Calculated properties

Crystal & Space group & System & Method & Remark & Result & measured \\
\hline
Si$_{2}$GeN$_{4}$ & P2$_{1}$/m & - & DFT (PBEsol) & - & ΔE$_{mix}$ vs. P63/m Si$_{3}$N$_{4}$ and P63/m Ge$_{3}$N$_{4}$ 6.820 meV per atom & - \\
SnGeSeTe & R3m & - & DFT (LDA) & - & atomic volume 26 Å³/atom & - \\
Se$_{5}$S & C2 & - & PBE+D3(BJ) & doubtful: the cell and its end members may not have kept one structure & mixing energy relative to Se and S in the P3121 structure 16.35 meV per atom & - \\
galena (lead sulfide) & - & (110) face, film thickness 6.4 Å & hybrid DFT (HSE06) & - & work function 4.4 eV & PbS (Fm-3m): work function 4.8 eV \\
rock-salt ZnO & Fm-3m & (001) surface, 12.8 Å film & DFT (PBEsol) & - & electron affinity 4.4 eV & ZnO (phase not stated): electron affinity 4.1 eV (from conduction band level) \\
W2MoSi6 & C2/m & (100) surface, 17.6 Å film & DFT (LDA) & - & computed electronic band gap 0.0 eV & - \\
CdPb$_{3}$S$_{4}$ & R-3m & (11-20) face, film thickness 8.3 Å & DFT (PBE) & - & average nearest-neighbour interatomic distance 2.677 Å; distance between the top and bottom atomic planes of the slab 6.694 Å; min. internuclear distance 2.535 Å & - \\
Ta$_{2}$SSe$_{3}$ & R3m & sheet, 1L & PBE+D3(BJ) & - & average nearest-neighbour interatomic distance 2.539 Å; separation of the outermost nuclei along the surface normal 3.363 Å; lattice parameter a 6.812 Å & - \\